DFT results

Compound	Case	Functional	Remark	Result
gas-phase reaction CH3C(O)OH + SiCl(OSiH3)3 → HCl + Si(OSiH3)3(OC(O)(CH3))	second reactant: a molecular model of a chloride; surface modeled: silica	r2SCAN-D4//ωB97X-D3(BJ)	not checked against measurements	enthalpy barrier at 298 K with respect to the free reactants on the singlet potential energy surface 55.7 kJ/mol
gas-phase reaction Mo(NEt2)5 → Mo(NHEt)(NEt2)4 + C2H4	-	PBE0-D3(BJ)	not checked against measurements	ΔH‡ (298 K), one step 257.7 kJ/mol; entropy change from reactants to transition state at 298 K and 1 bar, one step 9 J/(mol K)
the gas-phase oxidative addition Ir(Me-amd)(CO)2 + SiH4 → IrH(Me-amd)(SiH3)(CO)2	Me-amd: N,N'-dimethylacetamidinate	PBE0-D3(BJ)//ωB97X-D3(BJ)	the same calculation in ωB97M-V missed its lab check on activation energies	enthalpy barrier at 298 K with respect to the free reactants on the singlet potential energy surface 35.6 kJ/mol
vapor-phase ligand metathesis of GaF₃ with SiH₂Cl₂ giving GaHF₂ and SiHCl₂F	-	PW6B95-D3(BJ)//ωB97X-D3(BJ)	not checked against measurements	enthalpy barrier at 298 K with respect to the free reactants on the singlet potential energy surface 0.3 kJ/mol
gas-phase reaction HCl + cyclo[OSiH2OSiH2OSiH2OSiH2] → HOSiH2OSiH2OSiH2OSiH2Cl	second reactant: a molecular model of a siloxane ring of four Si; surface modeled: silica	r2SCAN-D4//ωB97X-D3(BJ)	not checked against measurements; part of the path wasn't followed, so the barrier may be higher	enthalpy barrier at 298 K with respect to the free reactants on the singlet potential energy surface 72.3 kJ/mol
gas-phase reaction Zn(C2H5)(dmap) → Zn(C2H5)(CH3) + CH3N(CH3)CH2CHO	dmap: 1-dimethylamino-2-propoxide	PBE0-D3(BJ)	the same calculation in ωB97M-V missed its lab check on main-group barriers	enthalpy of activation at 298 K for a single step 195.6 kJ/mol; Eyring activation entropy at 298 K and 1 bar (single step) 5 J/(mol K)
the gas-phase reaction SbH2(OiPr) → SbH3 + Me2CO	-	CCSD(T)//PBE0-D3(BJ)	not checked against measurements	ΔH‡ (298 K), one step 220.6 kJ/mol
the gas-phase oxidative addition MoCp2 + NH3 → MoH(NH2)Cp2	-	r2SCAN-D4//ωB97X-D3(BJ)	the same calculation in ωB97M-V missed its lab check on activation energies	enthalpy barrier at 298 K with respect to the free reactants on the singlet potential energy surface 46.6 kJ/mol